Simulation summary

bare (110) face of tungsten, reaction SiH(NMe2)3 → Si(NMe2)3* + H* (SiH(NMe2)3 = tris(dimethylamino)silane) at a full inhibitor layer of aniline (bound by aniline → C6H6N* + ½ H2; 2.0 per nm²), less one molecule per cell,, in-plane cell area 1.48 nm² / r2SCAN+rVV10 (remark: not checked against measurements; from a constrained structure, not a true saddle) / energy of the transition state with respect to the separated reactants -2.62 eV
hydroxylated monoclinic ZrO2(-111), with 4.5 bridging OH per nm², reaction O-H* + Ru(EtCp)2 → O-Ru(EtCp)* + EtCpH (Ru(EtCp)2 = bis(ethylcyclopentadienyl)ruthenium) at a full inhibitor layer of 3-hexyne (bound by hexyne + H* → C6H11*; 3.0 per nm²), less one molecule per cell,, 1.33 nm² cell / r2SCAN+rVV10 (remark: not checked against measurements; the reference layer relaxed to a lower form) / energy of the transition state with respect to the separated reactants 1.27 eV / activation energy Ea referenced to the adsorbed state 2.07 eV / inhibitor-induced shift in transition-state energy (inhibited minus uninhibited surface, each at its best site) 0.49 eV / reaction energy to the adsorbed products, relative to the separated reactants 1.09 eV / reaction energy to the fully separated products, referenced to the separated reactants 2.35 eV
amorphous Al2O3 with 7.2 OH per nm², reaction O-H* + HfCl4 → O-HfCl3* + HCl at a full inhibitor layer of bis(dimethylamino)dimethylsilane (bound by SiMe2(NMe2)2 + H* → SiC4H12N* + C2H7N; 1.8 per nm²), 1.11 nm² cell / rev-vdW-DF2//r2SCAN+rVV10 (remark: not checked against measurements; a lower path may exist; from a constrained structure, not a true saddle; one patch of a glass that a learned potential made; the slab has a lower form; the top may be a constrained point on the way into the layer) / energy of the transition state with respect to the separated reactants -0.19 eV / inhibitor-induced shift in transition-state energy (inhibited minus uninhibited surface, each at its best site) 1.14 eV
bare (110) face of molybdenum, reaction [C6H17N2Si]* + Hf(NMe2)4 → NMe2* + [C6H17N2Si]Hf(NMe2)3* (Hf(NMe2)4 = tetrakis(dimethylamido)hafnium) at a full inhibitor layer of bis(dimethylamino)dimethylsilane (bound by SiMe2(NMe2)2 → SiC6H17N2* + ½ H2; 2.0 per nm²), in-plane cell area 1.54 nm² / optB88-vdW//r2SCAN+rVV10 (remark: not checked against measurements; from a constrained structure, not a true saddle) / energy of the transition state with respect to the separated reactants 2.40 eV / activation energy Ea referenced to the adsorbed state 3.26 eV